1. ordered LuTa0.5Nb0.5O4 (#71): PBE (remark: doubtful: it includes the strain energy of another functional's geometry) mixing energy relative to LuTaO4 and LuNbO4 in the Cmmm structure -0.447 meV/atom